Calculated properties

When a surface Co atom (bonded to H and 9 Co; level with the adsorbate-free surface's top heavy atom; one of 4 alike) beside the adsorbed product of the step H2 → H* + H* (H2 dissociates at a bond to H) on clean Co(0001) (surface coverage 1.19 nm⁻²) is calculated with r2SCAN ΔSCF on r2SCAN+rVV10 geometries (remark: the product may have lower forms; about the mean of a spin-split line), the core-level Co 2p3/2 binding-energy shift (relative to the substrate's own line) is -0.07 eV, the initial-state part of the Co 2p3/2 shift (relative to the substrate's own line) is -0.10 eV and the final-state (screening) part of the Co 2p3/2 shift (relative to the substrate's own line) is 0.03 eV.